Simulation summary

BaSn2Ge (I-42m) by WC (remark: doubtful: it includes the strain energy of another functional's geometry) => alloy formation enthalpy from the I4/mmm parent compounds BaGe3 and BaSn3 19.15 meV atom⁻¹